DFT results

| compound | theory | remark | result |
|---|---|---|---|
| amorphous Al58Si30Hf12 oxide | r2SCAN with HSE06's shift | a learned potential made the glass | theoretical optical band gap (Tauc) 6.040 eV; index of refraction at 633 nm 1.671 |
| amorphous Ta-Ge-O (cation ratio Ta:Ge = 64:36) | r2SCAN with HSE06's shift | a learned potential made the glass | theoretical optical band gap (Tauc) 4.953 eV; index of refraction at 633 nm 1.960 |
| amorphous Hf-Al-Si-Ba-O (cation ratio Hf:Al:Si:Ba = 70:16:8:6) | r2SCAN with HSE06's shift | a learned potential made the glass | theoretical optical band gap (Tauc) 5.653 eV; index of refraction at 633 nm 1.976 |
| amorphous Si36.4B5.4O12.2N45.9 | r2SCAN with HSE06's shift | a learned potential made the glass | theoretical optical band gap (Tauc) 4.627 eV; index of refraction at 633 nm 1.943 |
| amorphous Zr45Hf36Mg19 oxide | r2SCAN with HSE06's shift | a learned potential made the glass | theoretical optical band gap (Tauc) 5.217 eV; index of refraction at 633 nm 2.097 |
| amorphous Hf35.7Zr2.3O34.1N27.9 | r2SCAN with HSE06's shift | a learned potential made the glass | theoretical optical band gap (Tauc) 3.333 eV; index of refraction at 633 nm 2.451 |
| amorphous germanium-tellurium (22 at.% Ge and 78 at.% Te) | r2SCAN with HSE06's shift | a learned potential made the glass; this method failed a lab check: Tauc gap, between like materials | theoretical optical band gap (Tauc) 0.606 eV |
| amorphous Ta-Pb-Nb-O (cation ratio Ta:Pb:Nb = 58:36:6) | r2SCAN with HSE06's shift | a learned potential made the glass | theoretical optical band gap (Tauc) 4.051 eV; index of refraction at 633 nm 2.159 |
| amorphous silicon-tellurium-sulfur (31 at.% Si, 51 at.% Te and 18 at.% S) | r2SCAN with HSE06's shift | a learned potential made the glass; this method failed a lab check: Tauc gap, between like materials | theoretical optical band gap (Tauc) 1.214 eV |
| amorphous germanium-arsenic-selenium-sulfur (31 at.% Ge, 26 at.% As, 20 at.% Se and 23 at.% S) | r2SCAN with HSE06's shift | a learned potential made the glass; this method failed a lab check: Tauc gap, between like materials | theoretical optical band gap (Tauc) 1.072 eV |
| amorphous germanium-antimony-tellurium (12 at.% Ge, 11 at.% Sb and 77 at.% Te) | r2SCAN with HSE06's shift | a learned potential made the glass; this method failed a lab check: Tauc gap, between like materials | theoretical optical band gap (Tauc) 0.488 eV |
| amorphous Ta/Nb-doped ZrO2 (13 cation % Ta and 11 cation % Nb) | r2SCAN with HSE06's shift | a learned potential made the glass | theoretical optical band gap (Tauc) 4.699 eV; index of refraction at 633 nm 2.175 |